DFT results

| Compound | Symmetry | System | Method | Result |
|---|---|---|---|---|
| W2TaTi2N5 | P3m1, No. 156 | neutral tungsten-on-titanium antisite defect (site 2 of 2), supercell of 40 atoms | DFT-PBEsol | density of states within about 0.4 eV of the Fermi level 0.383 states/eV per atom |
| Cu5AuPt6 | Immm, No. 71 | (001)-oriented surface, slab thickness = 11.6 Å | DFT-HSE06 | work function 5.26 eV |